Computed values

* InNbTi₂ in Fm3̄m, (110) facet, 6.9 Å thin film: PBEsol calculated E_gap 0.00 eV
* ordered Zn₀.₂₅Cd₀.₇₅SiAs₂ in C2: PBEsol calculated E_gap 0.62 eV
* NbTe₄ in P4/mcc, (100) facet, 19.5 Å thin film: HSE06 calculated E_gap 0.00 eV [observed: bulk NbTe4 (P4/mcc): band gap = 0 eV (metallic, no gap)]
* Rh₆VTi₅ in Immm: PBEsol calculated E_gap 0.00 eV